Pt₂Co (Pnma, orthorhombic) by r2SCAN meta-GGA -> volume per atom 14.1 Å^3/atom